Formula; System; Functional; Remark; Result
normal Si–N bond at the polar-face nitrided SiO2/4H-SiC interfaces; 1.6 Å into the amorphous SiO2 from interface 1, the Si face, (0001), of 4H-SiC against nitrided SiO2, total charge 0, reaction: Si-N + HF → Si-F + H-N; RPBE + transition-state theory with a kT/h prefactor; "one path at one site in one model; may include a change elsewhere in the stack; not checked against measurements"; "log10(k_forward [s⁻¹]), ZPE included, at 125 °C -2.6; log10(k_forward [s⁻¹]), ZPE included, at 400 °C 4.0; log10 k_−1 (k_−1 in s⁻¹, reverse step, ZPE-corrected) at 125 °C 0.0; log10 k_−1 (k_−1 in s⁻¹, reverse step, ZPE-corrected) at 400 °C 5.5"
O vacancy close to the interface between Al2O3 and 4H-SiC(0001); 3.4 Å into the amorphous Al2O3 from interface 1, the Si face, (0001), of 4H-SiC against Al2O3, total charge +1, reaction: H in the O vacancy → the vacancy + H on a nearby anion; r2SCAN + transition-state theory with a kT/h prefactor; "one path at one site in one model; may include a change elsewhere in the stack; more than one step, with one saddle converged; not checked against measurements"; "log10(k_forward [s⁻¹]), ZPE included, at 125 °C -23.4; log10(k_forward [s⁻¹]), ZPE included, at 400 °C -8.3"